r2SCAN run on LuBiO3 in R3c finished: one-dimensional rms displacement of Lu atoms at 0 K = 0.031 Å, one-dimensional rms displacement of Bi atoms at 0 K = 0.033 Å, one-dimensional rms displacement of O atoms at 0 K = 0.059 Å
r²SCAN+rVV10 run on rhombohedral Ba2NBr in R-3m finished: one-dimensional rms displacement of Ba atoms at 0 K = 0.041 Å, one-dimensional rms displacement of N atoms at 0 K = 0.080 Å, one-dimensional rms displacement of Br atoms at 0 K = 0.051 Å
r²SCAN+U run on monoclinic nickel(II) metavanadate in C2/c finished: one-dimensional rms displacement of Ni atoms at 0 K = 0.042 Å, one-dimensional rms displacement of V atoms at 0 K = 0.041 Å, one-dimensional rms displacement of O atoms at 0 K = 0.064 Å
r2SCAN run on orthorhombic BaMgMnS3 in Cmcm finished: one-dimensional rms displacement of Ba atoms at 0 K = 0.042 Å, one-dimensional rms displacement of Mg atoms at 0 K = 0.064 Å, one-dimensional rms displacement of Mn atoms at 0 K = 0.048 Å, one-dimensional rms displacement of S atoms at 0 K = 0.055 Å
r2SCAN run on RhPO4 in Imma finished: one-dimensional rms displacement of Rh atoms at 0 K = 0.029 Å, one-dimensional rms displacement of P atoms at 0 K = 0.038 Å, one-dimensional rms displacement of O atoms at 0 K = 0.053 Å
r2SCAN run on GaHf3N2 in P63/mmc finished: one-dimensional rms displacement of Ga atoms at 0 K = 0.045 Å, one-dimensional rms displacement of Hf atoms at 0 K = 0.027 Å, one-dimensional rms displacement of N atoms at 0 K = 0.050 Å
r2SCAN run on rhombohedral AgCoS2 in R-3m finished: one-dimensional rms displacement of Ag atoms at 0 K = 0.052 Å, one-dimensional rms displacement of Co atoms at 0 K = 0.036 Å, one-dimensional rms displacement of S atoms at 0 K = 0.045 Å
r2SCAN run on Sr4IrO6 in R-3c finished: one-dimensional rms displacement of Sr atoms at 0 K = 0.039 Å, one-dimensional rms displacement of Ir atoms at 0 K = 0.026 Å, one-dimensional rms displacement of O atoms at 0 K = 0.058 Å
r2SCAN run on orthorhombic CuCoPtS4 in Imma finished: one-dimensional rms displacement of Cu atoms at 0 K = 0.047 Å, one-dimensional rms displacement of Co atoms at 0 K = 0.036 Å, one-dimensional rms displacement of Pt atoms at 0 K = 0.027 Å, one-dimensional rms displacement of S atoms at 0 K = 0.044 Å
r2SCAN run on tetragonal RhNbO4 in I41md finished: one-dimensional rms displacement of Rh atoms at 0 K = 0.029 Å, one-dimensional rms displacement of Nb atoms at 0 K = 0.034 Å, one-dimensional rms displacement of O atoms at 0 K = 0.053 Å
r2SCAN run on rhombohedral Sr3BiRhO6 in R-3c finished: one-dimensional rms displacement of Sr atoms at 0 K = 0.039 Å, one-dimensional rms displacement of Bi atoms at 0 K = 0.030 Å, one-dimensional rms displacement of Rh atoms at 0 K = 0.030 Å, one-dimensional rms displacement of O atoms at 0 K = 0.059 Å
r2SCAN run on CaPt3P in P4/nmm finished: one-dimensional rms displacement of Ca atoms at 0 K = 0.054 Å, one-dimensional rms displacement of Pt atoms at 0 K = 0.033 Å, one-dimensional rms displacement of P atoms at 0 K = 0.044 Å
r²SCAN+rVV10 run on rhombohedral InGeTe3 in R-3 finished: one-dimensional rms displacement of In atoms at 0 K = 0.046 Å, one-dimensional rms displacement of Ge atoms at 0 K = 0.044 Å, one-dimensional rms displacement of Te atoms at 0 K = 0.042 Å
r²SCAN+rVV10 run on rhombohedral CuScTe2 in R3m finished: one-dimensional rms displacement of Cu atoms at 0 K = 0.050 Å, one-dimensional rms displacement of Sc atoms at 0 K = 0.050 Å, one-dimensional rms displacement of Te atoms at 0 K = 0.039 Å
r²SCAN+rVV10 run on hexagonal LaHICl in P63mc finished: one-dimensional rms displacement of La atoms at 0 K = 0.036 Å, one-dimensional rms displacement of H atoms at 0 K = 0.139 Å, one-dimensional rms displacement of I atoms at 0 K = 0.042 Å, one-dimensional rms displacement of Cl atoms at 0 K = 0.058 Å
r2SCAN run on monoclinic Sr2Pd2In in C2/c finished: one-dimensional rms displacement of Sr atoms at 0 K = 0.046 Å, one-dimensional rms displacement of Pd atoms at 0 K = 0.044 Å, one-dimensional rms displacement of In atoms at 0 K = 0.040 Å
r2SCAN run on monoclinic KEuSiS4 in P21 finished: one-dimensional rms displacement of K atoms at 0 K = 0.073 Å, one-dimensional rms displacement of Eu atoms at 0 K = 0.039 Å, one-dimensional rms displacement of Si atoms at 0 K = 0.051 Å, one-dimensional rms displacement of S atoms at 0 K = 0.058 Å
r2SCAN run on cubic palladium triphosphide in Im-3 finished: one-dimensional rms displacement of Pd atoms at 0 K = 0.034 Å, one-dimensional rms displacement of P atoms at 0 K = 0.047 Å
r²SCAN+U run on rhombohedral MnCrTi(PO4)3 in R3c finished: one-dimensional rms displacement of Mn atoms at 0 K = 0.049 Å, one-dimensional rms displacement of Cr atoms at 0 K = 0.036 Å, one-dimensional rms displacement of Ti atoms at 0 K = 0.038 Å, one-dimensional rms displacement of P atoms at 0 K = 0.038 Å, one-dimensional rms displacement of O atoms at 0 K = 0.059 Å
r2SCAN run on monoclinic PbCuP2O7 in P21/c finished: one-dimensional rms displacement of Pb atoms at 0 K = 0.037 Å, one-dimensional rms displacement of Cu atoms at 0 K = 0.042 Å, one-dimensional rms displacement of P atoms at 0 K = 0.041 Å, one-dimensional rms displacement of O atoms at 0 K = 0.060 Å
r2SCAN run on tetragonal lanthanum silver oxysulfide in P4bm finished: one-dimensional rms displacement of Ag atoms at 0 K = 0.051 Å, one-dimensional rms displacement of La atoms at 0 K = 0.034 Å, one-dimensional rms displacement of O atoms at 0 K = 0.057 Å, one-dimensional rms displacement of S atoms at 0 K = 0.056 Å
r2SCAN run on Lu3AlO6 in Cmc21 finished: one-dimensional rms displacement of Lu atoms at 0 K = 0.029 Å, one-dimensional rms displacement of Al atoms at 0 K = 0.042 Å, one-dimensional rms displacement of O atoms at 0 K = 0.053 Å
r²SCAN+U run on perovskite CaCrO3 finished: one-dimensional rms displacement of Ca atoms at 0 K = 0.048 Å, one-dimensional rms displacement of Cr atoms at 0 K = 0.036 Å, one-dimensional rms displacement of O atoms at 0 K = 0.055 Å
r2SCAN run on SnP3 in R-3m finished: one-dimensional rms displacement of Sn atoms at 0 K = 0.040 Å, one-dimensional rms displacement of P atoms at 0 K = 0.052 Å
r2SCAN run on orthorhombic strontium lutetium oxide in Cmcm finished: one-dimensional rms displacement of Sr atoms at 0 K = 0.039 Å, one-dimensional rms displacement of Lu atoms at 0 K = 0.029 Å, one-dimensional rms displacement of O atoms at 0 K = 0.055 Å
r2SCAN run on La6MnGe2S14 in P3 finished: one-dimensional rms displacement of La atoms at 0 K = 0.037 Å, one-dimensional rms displacement of Mn atoms at 0 K = 0.051 Å, one-dimensional rms displacement of Ge atoms at 0 K = 0.040 Å, one-dimensional rms displacement of S atoms at 0 K = 0.053 Å
r2SCAN run on hexagonal Ti2Sn in P63/mmc finished: one-dimensional rms displacement of Ti atoms at 0 K = 0.044 Å, one-dimensional rms displacement of Sn atoms at 0 K = 0.035 Å
r²SCAN+U run on tetragonal chromium orthoniobate in I41md finished: one-dimensional rms displacement of Cr atoms at 0 K = 0.036 Å, one-dimensional rms displacement of Nb atoms at 0 K = 0.034 Å, one-dimensional rms displacement of O atoms at 0 K = 0.053 Å
r2SCAN run on monoclinic magnesium tetraphosphide in P21/c finished: one-dimensional rms displacement of Mg atoms at 0 K = 0.063 Å, one-dimensional rms displacement of P atoms at 0 K = 0.049 Å
r²SCAN+rVV10 run on monoclinic C4H10N2O10Zn in C2/c finished: one-dimensional rms displacement of N atoms at 0 K = 0.062 Å, one-dimensional rms displacement of H atoms at 0 K = 0.130 Å, one-dimensional rms displacement of Zn atoms at 0 K = 0.049 Å, one-dimensional rms displacement of C atoms at 0 K = 0.063 Å, one-dimensional rms displacement of O atoms at 0 K = 0.075 Å
r2SCAN run on hexagonal TmCuSi in P63/mmc finished: one-dimensional rms displacement of Tm atoms at 0 K = 0.034 Å, one-dimensional rms displacement of Cu atoms at 0 K = 0.046 Å, one-dimensional rms displacement of Si atoms at 0 K = 0.050 Å
r2SCAN run on rhombohedral PdZrF6 in R-3 finished: one-dimensional rms displacement of Pd atoms at 0 K = 0.039 Å, one-dimensional rms displacement of Zr atoms at 0 K = 0.038 Å, one-dimensional rms displacement of F atoms at 0 K = 0.071 Å